With DFT (PBEsol), we obtain for the (110) surface of palladium (Pd) (21.9 Å thick layer) a surface energy per unit area of 2.11 J/m². In experiments on Pd (fcc, Fm-3m), the mean surface energy is 2.1 J/m². Calculations on an orthorhombic FeNiB2(010) slab in Amm2 (7.3 Å thick layer) with DFT (PBE) yield a surface energy per unit area of 2.87 J/m². With DFT (PBEsol), we obtain for a trigonal SrMn2As2(11-20) slab in P-3m1 (5.9 Å thick layer) (remark: not the ground state) a surface energy per unit area of 0.85 J/m². With DFT (PBEsol), we obtain for a trigonal CuZnSSe(11-20) slab in P3m1 (7.6 Å thick layer) (remark: doubtful: it includes the strain energy of another functional's geometry) a surface energy per unit area of 0.50 J/m². With DFT (PBEsol), we obtain for the (11-20) surface of CuPt-ordered InGaAs2 in R3m (8.3 Å film) a surface energy per unit area of 0.56 J/m². With MACE-MPA-0 (machine-learned potential), we obtain for an anatase-type zirconia(110) slab (5.6 Å thick layer) a surface energy per unit area of 1.21 J/m². As measured, ZrO2 (monoclinic, P21/c) has a mean surface energy of 2.9 J/m² (surface enthalpy, hydrated surface, averaged over facets, calorimetry on nanoparticles). Calculations on a cubic NiPdSi(110) slab in F-43m (9.8 Å thick layer) with PET-OMat-S (machine-learned potential) yield a surface energy per unit area of 1.31 J/m². With PBE+D3(BJ), we obtain for a hexagonal CaFCl(11-20) slab in P6_3/mmc (5.9 Å thick layer) (remark: doubtful: it includes the strain energy of another functional's geometry) a surface energy per unit area of 0.80 J/m². Calculations on the (001) surface of naquite (iron monosilicide) (4.4 Å thick layer) with PET-MAD-S 1.6 (machine-learned potential) yield a surface energy per unit area of 2.71 J/m². With SevenNet-0 (machine-learned potential), we obtain for a ferroelectric lithium niobate(11-20) slab in R3c (7.8 Å thick layer) a surface energy per unit area of 0.95 J/m². With DFT-LDA, we obtain for an orthorhombic CrNb2CN2(010) slab in Imm2 (4.3 Å thick layer) (remark: doubtful: it includes the strain energy of another functional's geometry) a surface energy per unit area of 1.79 J/m². Calculations on a tetragonal SnSiO4(100) slab in P-42_1m (9.1 Å thick layer) with DFT-LDA yield a surface energy per unit area of 1.41 J/m². Calculations on the (110) surface of WMo in Cmme (5.1 Å film) with PBE+rVV10L (remark: doubtful: it includes the strain energy of another functional's geometry) yield a surface energy per unit area of 3.51 J/m². With SevenNet-0 (machine-learned potential), we obtain for an orthorhombic NiCu2(100) slab in Immm (3.7 Å thick layer) a surface energy per unit area of 1.90 J/m². Calculations on a tetragonal LaBiOSe2(101) slab in P4/nmm (7.9 Å thick layer) with PBE+D3(BJ) yield a surface energy per unit area of 0.80 J/m². With DFT (PBEsol), we obtain for the (0001) surface of rhombohedral aluminum sulfide (Al2S3) in R-3c (10.9 Å thick layer) a surface energy per unit area of 0.26 J/m².